First-principles data

* LiSnCl3 in R3c, Hg substituting for Li, 1 in 6: SCAN computed widest DOS gap near the Fermi level E$_{F}$ 2.039 eV, computed gap between the highest occupied and lowest unoccupied levels 0.000 eV